We ran r2SCAN+rVV10 on wurtzite AlN doped with Sc (41.7% of all cation sites), with the dopants restricted to alternating c-planes (σ = 0, Al28Sc20N48 supercell, monodomain) and found that its stiffness tensor element c11 is 294 GPa, its stiffness tensor element c12 is 131 GPa, its stiffness tensor element c13 is 133 GPa, its stiffness tensor element c33 is 218 GPa and its stiffness tensor element c44 is 81 GPa.

We ran DFT-LDA on the polar Pca2₁ phase of Hf0.5Zr0.5O2 with 6.25 cat.% La and compensating vacancies on 1.56% of O sites ((001) film with εxx = εyy = 0% in the film plane, one quasirandom Hf15Zr15La2O63 supercell, monodomain, index 1 for the long axis, index 3 for the polarization direction relative to fluorite) (remark: not checked against measurements) and found that its stiffness tensor element c11 is 379 GPa, its stiffness tensor element c22 is 370 GPa, its stiffness tensor element c33 is 364 GPa, its stiffness tensor element c23 is 130 GPa, its stiffness tensor element c13 is 127 GPa and its stiffness tensor element c12 is 155 GPa.

We ran r2SCAN meta-GGA on AlN (wurtzite), B content 16.7% of cation sites ((0001) thin film under +1% biaxial strain, one quasirandom Al40B8N48 supercell, monodomain state) (remark: not checked against measurements) and found that its stiffness tensor element c11 is 410 GPa, its stiffness tensor element c12 is 130 GPa, its stiffness tensor element c13 is 116 GPa, its stiffness tensor element c33 is 381 GPa and its stiffness tensor element c44 is 134 GPa.

We ran DFT (PBEsol) on wurtzite Ga0.75Sc0.25N with La on 16.7% of the cation sites (stress-free, one quasi-random Ga28Sc12La8N48 cell, single domain) (remark: not checked against measurements) and found that its stiffness tensor element c11 is 197 GPa, its stiffness tensor element c12 is 118 GPa, its stiffness tensor element c13 is 108 GPa, its stiffness tensor element c33 is 195 GPa and its stiffness tensor element c44 is 52 GPa.